Calculated properties

Formula  Method  Remark  Bond dissociation enthalpy (BDE) at 298 K [kJ/mol]
the gas-phase reaction Ba(OAc)2 → Ba(OAc) + OAc  CCSD(T)//PBE0-D3(BJ)  not checked against measurements; the program warned about an electronic state  521.1